| crystal | space group | case | method | remark | result |
|---|---|---|---|---|---|
| amorphous SiO2 with one OH group per six Si atoms (Si36O75H6 model) | - | reaction Si-OH + HBr → Si-Br + H2O of one molecule with one Si-OH bond, at one 1.62 Å bond picked for a low product, with the attacked Si bonded to 4 O, and the leaving O to 1 H and 1 Si at an angle of 118° to the bond, with the molecule beside it, before it reacts | r2SCAN+rVV10 | the glass is a bond-switching model | Bader effective charge of the Si being attacked 3.25 e; Bader charge on the leaving O atom -1.47 e; atoms-in-molecules (AIM) net charge of the molecule's bromine -0.22 e; Bader charge on the transferred H atom 0.22 e |
| gaseous MoH(CO)5 | - | name: pentacarbonylhydridomolybdenum | binary-encounter-Bethe (BEB) theory on Hartree-Fock orbitals with an ωB97M-V threshold | not checked against measurements; its ionization threshold is unsure | total electron impact ionisation cross-section at 10 eV 0.388 Å² |
| (2×2) reconstruction of clean GaAs(111)B | - | reaction InCl(g) → InCl* (adsorption of a growth species), 1.66 nm² supercell | RPBE//r2SCAN+rVV10 | not checked against measurements; a bond of the slab itself opens | adsorption energy E_ads (negative if bound) -0.01 eV |
| splitting of chemisorbed CNH into adsorbed CN and a hydrogen adatom on Al-terminated NiAl(100) | - | - | optB88-vdW//rev-vdW-DF2 | not checked against measurements | reaction energy for separately adsorbed reactants and products -0.03 eV |
| reconstructed bare monoclinic HfO2(001) with O then replaced by 2 Cl at 2.8 per nm² | - | recoil ejection of HfCl from the surface, E_kick = 25.31 eV away from the surface along its normal, on HfCl as a whole incl. bridging ligands, single run, 5 Hf-O, 1 Hf-Cl and 1 Cl-Hf anchoring bonds, Hf 3.62 Å below the topmost atom, 1.06 nm² cell, 0 K | r2SCAN molecular dynamics | - | potential energy change ΔV at 10.66 fs along the trajectory 2.04 eV; potential energy change ΔV at 22.89 fs along the trajectory 4.95 eV; potential energy change ΔV at 36.2 fs along the trajectory 7.03 eV; potential energy change ΔV at 48.23 fs along the trajectory 8.48 eV; potential energy change ΔV at 63.84 fs along the trajectory 10.06 eV; potential energy change ΔV at 80.13 fs along the trajectory 11.02 eV |
| NiSi2 | Fm-3m | F trapped at a vacancy of Ni, F next to 2 Si, one Si atom moved from its own site to a site of Ni, including the vacancy's formation, F taken from HF with release of H2, removed Ni referred to the pure element | r²SCAN | not checked against measurements | solution energy without ZPE correction 4.10 eV; E_sol (with ZPE) 4.04 eV |
| perovskite SrZrO3:Y,Ta (1 Y_Zr + 1 Ta_Zr per 8 f.u.) | - | zero-stress geometry in P-1, lowest-energy atomic arrangement found, axes chosen so that apc ≤ bpc ≤ cpc | LDA | the same calculation in r2SCAN+rVV10 missed its lab check | ω_soft (E ∥ a) 116 cm-1; polar soft-mode frequency ωSM along b 95 cm-1; soft-mode frequency ωs in the c direction 154 cm-1; soft-mode fraction of the ionic dielectric constant along a 0.17; soft-mode dielectric strength normalised to the sum over all polar phonons (E ∥ b) 0.11; soft-mode dielectric strength normalised to the sum over all polar phonons (E ∥ c) 0.14 |
| ZnGaInO4 | No. 10 | Si_Ga-Zn_Ga associate, cation-ordered structure, total magnetic moment 1 μB for q = +1 and 0 μB for q = 0 | r²SCAN | one charge would lose its carrier to a band; from an extrapolated curve; such barriers missed their lab check, and real ones can be far lower | electron capture barrier from Marcus theory (initial charge state +1) 1.46 eV; classical hole trapping barrier from configuration-coordinate potential energy curves, defect charge 0 before capture 0.13 eV; ΔEb for h⁺ capture (Marcus), initial charge state 0 0.13 eV |
| p(2×2) asymmetric-dimer reconstruction of clean Ge(100) | - | surface Ge atom (bonded to 3 Ge, and to N of the adsorbate; 0.4 Å below the adsorbate-free surface's top heavy atom) beside intact adsorbed SiMe3(NHSiMe3), areal coverage of 0.78 per square nanometer | r2SCAN ΔSCF on r2SCAN+rVV10 geometries | its lab check passed, but had no case like this; a 3p hole stands in for the 3d one | Ge 3d5/2 BE (vs. E_vac of the adsorbate-free surface, one-point calibration to experiment) 34.24 eV; germanium 3d5/2 core-electron binding energy shift (ΔCEBE) from the same level in the substrate 0.44 eV; initial-state part of BE(Ge 3d5/2) − BE(substrate Ge 3d5/2) 0.35 eV; relaxation contribution to the Ge 3d5/2 chemical shift with respect to the substrate peak 0.09 eV |
| dissociation of adsorbed cyclo[CH2CHCHCHCHCHCHCH] into adsorbed cyclo[CHCHCHCHCHCHCHCH] and adsorbed H on the Al/Cu-terminated η2-CuAl(001) slab (axis convention b < c < a) | - | - | rev-vdW-DF2 | not checked against measurements | reaction energy for separately adsorbed reactants and products -0.14 eV |
| fluorinated β-Ga2O3(010), with 2.9 terminal F and 8.7 bridging F per nm² | - | etch step *GaF3 + *O + HF(g) + H2O(g) → *GaF3-F + *O-H + H2O(g) (HF splitting its H-F bond over GaF3 and O, with H2O as the proton's relay), 1.37 nm² cell | RPBE//r2SCAN+rVV10 | not checked against measurements; the surface is metastable, as it has a lower form | energy of co-adsorption of both molecules prior to reaction (exothermic negative) -1.27 eV; net energy change from isolated reactants to isolated products -0.30 eV |
| α-cristobalite SiO2(101) with a single-silanol density of 4.9 nm⁻² | - | band of the antisymmetric deformation of CH3 bonded to Si (6 modes per cell) at the reacting site after the step O-H* + SiMe3(NMe2) → O-SiMe3* + HNMe2, 1.6 nm² surface cell | r2SCAN+rVV10 | such values missed their lab check in r2SCAN+rVV10; the product may have lower forms | min. harmonic freq. in the band 1431 cm-1; ω_harm (highest mode of the band) 1469 cm-1; ω_harm for an E-field along the surface normal 1460 cm-1; ν̃_harm for in-plane polarised light 1449 cm-1 |
| Co(CO)2 adsorbed on the mixed aluminum/cobalt-terminated (110) face of CoAl already carrying 13.2 aluminum adatoms per square nanometer | - | supercell area of 0.91 nm² | r2SCAN+rVV10//rev-vdW-DF2 | the same calculation in rev-vdW-DF2 missed its lab check on clean surfaces; the slab's lower magnetic state isn't used | E_f (vs. Co(s), CH4(g), H2O(g), H2(g)) 2.08 eV |
| NbSi2 | P6222 | Ag migration by the vacancy mechanism, on Si's site, paired with a vacancy of Si | r²SCAN | - | net atomic charge of Ag from Bader analysis, lowest-energy state -0.40 e; magnetic moment of Ag in the lowest-energy state 0 μ_B; relaxation volume Ω_rel of the lowest-energy state 4.9 Å³; d_min(Ag-Si) in the lowest-energy configuration 2.67 Å; d_min(Ag-Nb) in the lowest-energy configuration 2.69 Å |
| bare TiN(100) | - | Al atom (in C2H6Al; bonded to 2 C, and to N and Ti of the surface) of the adsorbed product of the step AlMe3 → AlMe2* + Me*, coverage 0.86 per nm² | r2SCAN ΔSCF on r2SCAN+rVV10 geometries | not checked against measurements; the program warned about the relaxation's electronic state; the product may have lower forms | core-level Al 2p3/2 binding-energy shift (relative to Al bonded to 3 C in gaseous AlMe3, after adding the adsorbate-free surface's work function) -4.07 eV; initial-state part of the Al 2p3/2 shift (relative to Al bonded to 3 C in gaseous AlMe3, after adding the adsorbate-free surface's work function) -0.68 eV; final-state (screening) part of the Al 2p3/2 shift (relative to Al bonded to 3 C in gaseous AlMe3, after adding the adsorbate-free surface's work function) -3.39 eV |
| SiH3N(CH3)2* → SiH2N(CH3)2* + H* on F-precovered, Si-terminated Mo3Si(110) (14.8 F/nm²) | - | supercell area of 1.35 nm² | harmonic transition-state theory on r2SCAN+rVV10//rev-vdW-DF2 | the same calculation in rev-vdW-DF2 missed its lab check on clean surfaces' barriers; the surface itself rearranges; counts from the reactant's rearranged layer; the top may be too high, as its layer is in a higher form than the reactant's; may include a further rebuilding of the surface; any barrier to entering the layer is left out; the saddle is mainly another motion than the bond's breaking; may be too fast, as any rise to the separated fragments isn't counted | log10 of the unblocked reaction probability per gas-surface encounter at 300 °C (no blocking by the layer) -7.3 |